First-principles data

We ran r²SCAN+rVV10 on the band of the antisymmetric Si-C stretch of CH3 bonded to Si (mixed with the rock of CH3 bonded to Si; motion of the slab's own bonds; the lower in wavenumber of 2 such; one mode per cell) at the reacting site after the step N-H* + SiMe3(NMe2) → N-SiMe3* + HNMe2 on (101) surface of α-cristobalite SiO2 with 4.9 NH2 groups per nm² (1.6 nm² per periodic cell) (remark: not checked against measurements; one of several forms of this termination; the product may have lower forms; less sure, as it couples to atoms that were held) and found that its IR intensity per cell with the field normal to the surface is 0.5 km/mol.
We ran r²SCAN+rVV10 on the band of the antisymmetric deformation of GeH3 bonded to Ge (4 modes per cell) at the reacting site after the step Ge2H6(g) → GeH3* + GeH3* (at neighbouring atoms of two dimers in one row (bare Ge and bare Ge)) on otherwise hydrogen-saturated 2×1 silicon (001) surface (2.4 nm² per periodic cell) (remark: not checked against measurements; this method's intensities are noisy on Si and Ge, and weak ones by twofold or more; the product may have lower forms) and found that its IR intensity per cell with the field normal to the surface is 5.0 km/mol.